First-principles data

Mg2ScCu (P4mm) by DFT (LDA) (remark: doubtful) => average Fermi velocity 5.260 10⁵ m/s
Zn2SiO4 phase II, at 9 GPa by DFT-PBEsol (remark: without LO-TO splitting) => maximum zone-center phonon frequency (no LO-TO splitting) 953 1/cm
ZnInAsSe (R3m) by TM (remark: doubtful: the cell isn't fully relaxed) => ΔEf -0.35 eV per atom
InCuSn (F-43m) by DFT-r2SCAN => ΔEf -0.01 eV per atom
Ca2PtO4 (Pbam) by MACE-MPA-0 (machine-learned potential) => ΔEf -2.16 eV per atom
β-TaNO (P21/c) by DFT-r2SCAN => shortest Ta–X distance (X in the first shell) 2.008 Å, maximum first-shell bond length around tantalum 2.166 Å
O1-NiO2 (P-3m1), +1.6% uniaxial strain along [1-100], other dimensions held by SevenNet-0+D3(BJ) (machine-learned potential) => min. optical phonon freq. at Γ (imag. as negative) 351.2 1/cm
VP4 (C2/c), -2.4% biaxial strain in the (100) plane by DFT-PBEsol => DOS within ~0.2 eV of EF 0.424 states/eV per atom, elastic strain energy 13.84 meV atom⁻¹, mean in-plane stress σ∥ (positive = tensile) -6.313 GPa
BaYBS4 (C2/m) by DD-RSH-CAM+SOC => calculated smallest direct gap 3.076 eV
MgScCu2 (P63/mmc) by AM05+SOC => DOS within ~0.2 eV of EF 0.771 states/eV per atom
Ba2CuZn (R3m), at 1.5 GPa by DFT-r2SCAN => min. optical phonon freq. at Γ (imag. as negative) 39.44 1/cm
SiTe2 (I-42d), uniaxial strain ε = +0.8% along [001] by DFT-r2SCAN => volume 34.6 Å³/atom
Hf2GeS4Se2 (Cm) by DFT (LDA) => ΔEf -1.07 eV per atom
CaAuZn2Si (I4mm) by MACE-MPA-0 (machine-learned potential) => min. optical phonon freq. at Γ (imag. as negative) 76.53 1/cm
BeZn2Te3 (Cmc21) by DFT-PBEsol => min. optical phonon freq. at Γ (imag. as negative) 46.12 1/cm
ScZnAlO4 (R3m), uniaxial strain ε = +1.2% along [0001] by rigid-ion Morse (force field) => elastic strain energy 0.886 meV atom⁻¹, applied uniaxial stress (σ > 0 for tension) 2.266 GPa
Pt5AlGe (P4/mmm) by LDA (VWN) => DOS within ~0.2 eV of EF 0.469 states/eV per atom
NaIn2I3 (Immm), biaxial ε∥ = -1.5%, (010) plane by DFT-r2SCAN => mean electronic dielectric constant ε∞ 5.631, n∞ (orientational average) 2.373
GaSnSb (P-3m1), uniaxial strain ε = +3% along [1-100] by MACE-MPA-0 (machine-learned potential) (remark: without LO-TO splitting) => maximum zone-center phonon frequency (no LO-TO splitting) 203 1/cm
InCoF6 (R-3) by DFT (LDA) => net magnetic moment μ 0.50 μB per atom
Ba3In2As3P (C2), at 3 GPa by DFT-HSE06 (remark: without LO-TO splitting) => maximum zone-center phonon frequency (no LO-TO splitting) 323 1/cm
ZnY2O4 (Fd-3m) by AM05 => mean electronic dielectric constant ε∞ 4.217, n∞ (orientational average) 2.054, linear birefringence (e-ray index minus o-ray index) 0.000
Y2BiO2 (I4/mmm), +4.5% uniaxial strain along [100] by mBEEF => DOS within ~0.2 eV of EF 0.123 states/eV per atom, applied uniaxial stress (σ > 0 for tension) 3.750 GPa
Sc2InGaN4 (P2/m), +1.6% biaxial strain in the (001) plane by DFT-HSE06 => calculated smallest direct gap 3.064 eV
B3PAsSb (P3m1), at 8 GPa by N12 => volume 13.3 Å³/atom
3R-NbSe2, uniaxial strain ε = -1.5% along [11-20] by HSE06+D3(BJ) => min. optical phonon freq. at Γ (imag. as negative) 146.4 1/cm
BaMg2As2 (Fddd), on the lattice of BaMg2P2 by LC-ωPBE => calculated smallest direct gap 5.489 eV
TaNbWC2 (P2/m) by DFT-HSE06 => calculated band gap 0.00 eV
ScPt5S (P4/mmm) by DFT-PBEsol => min. optical phonon freq. at Γ (imag. as negative) 73.77 1/cm, phonon-limited basal-plane resistivity at 300 K 40.26 μΩ cm, phonon resistivity ρph parallel to c at T = 300 K 37.23 μΩ cm, e-ph coupling constant 0.464, electron MFP at 300 K 5.529 nm
Pb3SiGe4 (R3m) by DFT-r2SCAN => volume 28.1 Å³/atom
ZnLaYAl (F-43m) by PET-MAD-S 1.6 (machine-learned potential) => Hill shear modulus 29.31 GPa, aggregate Young's modulus Y (VRH) 74.56 GPa, elastic stiffness c11 81.09 GPa, elastic stiffness c12 41.24 GPa, elastic stiffness c44 37.95 GPa, Hill-averaged Poisson ratio 0.272
SrB2Se4 (Cccm) by DFT-PBEsol (remark: doubtful) => hole eff. mass (directional harmonic avg.) 0.547 mₑ